Computed values

- 3-cation-layer unsupported (011) slab of polar Pmn2_1 HfO$_2$, indexed on a 3.4 × 5.1 × 3.8 Å cell, bare, faces named by its polarization as cut: HSE06 on r2SCAN+rVV10 geometries (remark: not checked against measurements; the film left that phase as it relaxed, and what it became depends on the search; the k-mesh can miss a band edge) ionization energy at the positive polar face 7.53 eV, ionisation potential at the negatively polarised face 7.53 eV, EA (positive polar face) 1.94 eV, electron affinity (negative polarization face) 1.94 eV, computed band gap (counting any surface states) 5.59 eV
- freestanding ($\bar{1}$01)-oriented monoclinic ZrO$_2$ (P21/c) thin film with a thickness of 7 cation layers, bare: one-shot HSE06 on r2SCAN+rVV10 orbitals and geometries (remark: not checked against measurements; the k-mesh can miss a band edge) E$_{vac}$ − E$_{VBM}$ averaged over both surfaces 7.49 eV, electron affinity E$_{vac}$ − E$_C$ (avg. of both sides) 1.90 eV, computed band gap (counting any surface states) 5.59 eV
- freestanding (001)-oriented monoclinic Hf$_{0.5}$Zr$_{0.5}$O$_2$ (P21/c) thin film with a thickness of 8 cation layers, Hf and Zr in alternate planes, bare: r2SCAN+rVV10 (remark: the same calculation in HSE06 missed its lab check; the k-mesh can miss a band edge) IP (bulk VBM, higher-vacuum-level side) 7.75 eV, ionization energy from the bulk VBM at the surface with the lower vacuum level 7.58 eV